Simulation summary

When adsorbed N atom on F-precovered Ru(0001), F precoverage 11.8 × 10¹⁴ cm⁻² (1.02 nm² cell) is calculated with r2SCAN+rVV10//rev-vdW-DF2 (remark: the same calculation in rev-vdW-DF2 missed its lab check on clean surfaces), the formation energy w.r.t. NH3(g) + H2(g) is 0.93 eV and the coverage-induced change in adsorption energy from the clean surface (positive if weaker) is 1.31 eV.

We ran r2SCAN+rVV10//rev-vdW-DF2 on adsorbed O atom on Br-precovered Mo(110), Br precoverage 3.6 × 10¹⁴ cm⁻² (1.12 nm² cell) (remark: the same calculation in rev-vdW-DF2 missed its lab check on clean surfaces) and found that its formation energy w.r.t. H2O(g) + H2(g) is -1.82 eV and its coverage-induced change in adsorption energy from the clean surface (positive if weaker) is 0.09 eV.

We ran rev-vdW-DF2 on atomic H adsorbed on Si-terminated tetragonal MoSi2(112) precovered with 8.1 Cl per nm² (1.24 nm² cell) (remark: this method missed its lab check on clean surfaces; the surface itself rearranges; the layer has a lower arrangement that the search missed; may include a further rebuilding of the surface) and found that its formation energy E_f with respect to gaseous H2 is -0.19 eV and its coverage-induced change in adsorption energy from the clean surface (positive if weaker) is 0.33 eV.

When SiClI2 adsorbate on IrSi(011) with Si termination, indexed with axes b < a < c is calculated with optB88-vdW//rev-vdW-DF2 (remark: the same calculation in rev-vdW-DF2 missed its lab check; some starts fell apart, so it may be short-lived), the reaction energy of formation from gaseous HCl, SiH4, HI and H2 is -4.14 eV.